Computed values

## Ir [No. 225], As(Ir) defect
PBEsol + defect scattering theory results
remark: spin-orbit coupling would change it
residual resistivity per atomic percent in the dilute limit: 4.82 μΩ cm per at.%

## amorphous InGaZnO4 of low density (5.53 g/cm³), Ga atom (bonded to 4 O at 1.82 to 1.91 Å), defect-free, quenched sample 4
HSE06 on r2SCAN geometries results
remark: such values missed their lab check; a learned potential made the glass
⁷¹Ga quadrupolar coupling constant C_Q: -19.4 MHz